Computed values

single W atom adsorbed on the Pt(111) surface at a biaxial tensile strain of 1.5%; transition-state theory on PBEsol (remark: not checked against measurements; the prefactor is assumed, and may be tenfold off); exchange rate per path with a surface atom at 25 °C 0.039 s⁻¹; exchange rate per path with a surface atom at 100 °C 26 s⁻¹; exchange rate per path with a surface atom at 250 °C 42000 s⁻¹; exchange rate per path with a surface atom at 400 °C 2.5e+06 s⁻¹
a single Cu adatom on Al(111) with Pb in a quarter of its top layer; transition-state theory on r2SCAN+rVV10 (remark: not checked against measurements; the adatom is metastable, as it's lower once it enters or rearranges the surface; the added element's arrangement is assumed; the prefactor is assumed, and may be tenfold off); exchange rate per path with a surface atom at 25 °C 15000 s⁻¹; exchange rate per path with a surface atom at 100 °C 720000 s⁻¹; exchange rate per path with a surface atom at 250 °C 6.2e+07 s⁻¹; exchange rate per path with a surface atom at 400 °C 7.3e+08 s⁻¹
single Co adatom on Cu(100) with Ge in a quarter of its top layer; transition-state theory on PBEsol with r2SCAN+rVV10's prefactor (remark: not checked against measurements; the adatom is metastable, as it's lower once it enters or rearranges the surface; the added element's arrangement is assumed; the prefactor is assumed, and may be tenfold off); exchange rate per path with a surface atom at 25 °C 1.6e+09 s⁻¹; exchange rate per path with a surface atom at 100 °C 7.8e+09 s⁻¹; exchange rate per path with a surface atom at 250 °C 4.8e+10 s⁻¹; exchange rate per path with a surface atom at 400 °C 1.3e+11 s⁻¹
single titanium atom on the (110) face of silver; transition-state theory on r2SCAN+rVV10 (remark: this method missed its lab check on barriers; the adatom is metastable, as it's lower once it enters or rearranges the surface; the prefactor is assumed, and may be tenfold off); exchange rate per path with a surface atom at 25 °C 1.5e+09 s⁻¹; exchange rate per path with a surface atom at 100 °C 7.6e+09 s⁻¹; exchange rate per path with a surface atom at 250 °C 4.8e+10 s⁻¹; exchange rate per path with a surface atom at 400 °C 1.3e+11 s⁻¹
single titanium atom on the (100) face of gold; transition-state theory on PBEsol with r2SCAN+rVV10's prefactor (remark: the same calculation in r2SCAN+rVV10 missed its lab check on barriers; the adatom is metastable, as it's lower once it enters or rearranges the surface; functionals disagree on its spin; the prefactor is assumed, and may be tenfold off; only a scale, as the barrier is under 3 kT); exchange rate per path with a surface atom at 250 °C 4e+11 s⁻¹; exchange rate per path with a surface atom at 400 °C 7e+11 s⁻¹
lone Co adatom on two epitaxial Cu monolayers strained to the in-plane lattice of the underlying Rh(111); transition-state theory on RPBE with PBEsol's prefactor (remark: not checked against measurements; the added element's arrangement is assumed; the prefactor is assumed, and may be tenfold off); exchange rate per path with a surface atom at 25 °C 2.3 s⁻¹; exchange rate per path with a surface atom at 100 °C 620 s⁻¹; exchange rate per path with a surface atom at 250 °C 370000 s⁻¹; exchange rate per path with a surface atom at 400 °C 1.3e+07 s⁻¹
single hafnium atom on the (211) face of tungsten; transition-state theory on PBEsol (remark: the same calculation in r2SCAN+rVV10 missed its lab check on barriers; the prefactor is assumed, and may be tenfold off); exchange rate per path with a surface atom at 25 °C 1.1e-25 s⁻¹; exchange rate per path with a surface atom at 100 °C 3.3e-18 s⁻¹; exchange rate per path with a surface atom at 250 °C 1.1e-09 s⁻¹; exchange rate per path with a surface atom at 400 °C 6.1e-05 s⁻¹